compound & case & theory & remark & result \\
\hline
a regular Si-Si bond with added 2 H near the interface of SiO2 on Si0.5Ge0.5(001) strained to Si & 1.6 Å into the Si0.5Ge0.5 from interface 1 & r²SCAN & one site in one model; one charge is only metastable; the passivant doesn't stay bonded at the defect; includes a wider rearrangement of the stack; its depth differs with its charge; the same calculation in HSE06 missed its lab check & transition level above valence band of Si0.5Ge0.5 (+2/0) -1.42 eV \\
Ge vacancy with added H near the interface of pseudomorphic Si0.5Ge0.5 on Si(001) & at a depth of 3.5 Å in the Si0.5Ge0.5 from interface 1 & HISS & one site in one model; the same calculation in HSE06 missed its lab check & transition level above valence band of Si0.5Ge0.5 (0/-1) 0.64 eV; transition level above valence band of Si0.5Ge0.5 (-1/-2) 0.85 eV \\